Calculated properties

Compound, Theory, Ideal work of separation [J m⁻²], Minimum atom–atom distance between film and substrate [angstrom], Interface dipole [eV]
SnO2 (100)/Cs2P3 (001) junction, r²SCAN+rVV10, 0.575, 2.90, 4.58
"Fm-3m Na2Se(111) on Pnma SrZrO3(010), fit 2", r²SCAN+rVV10, 0.988, 2.22, -0.462